Simulation summary

When Ti<sub>2</sub>SiGeO<sub>8</sub> [Immm, orthorhombic] is calculated with DFT-r2SCAN, the electron effective mass is 0.75 m_e.